Formula; Case; Theory; Remark; Initial-state O 1s core-level binding energy shift relative to the O average in the defect-free film [eV]; Initial-state contribution to the O 1s binding energy shift, referenced to the same atom with no defect present [eV]
a-InGaZnO4 cooled at a rate of 270 × 10¹² K/s; "O atom (bonded to 2 In and 1 Ga; 2.98 Å from the defect) at interstitial H (charge -1; as H on metal; nearest metals Zn at 1.6 Å, In at 1.8 Å, Zn at 3.0 Å, Ga at 3.2 Å and In at 3.3 Å)"; r²SCAN; "not checked against measurements; a learned potential made the glass; usually not the lowest form at this charge; includes a lasting rearrangement of the glass; without the cell's charged background, about 0.2 eV higher per unit of positive charge; with the core hole its sign may differ"; -0.14; 0.28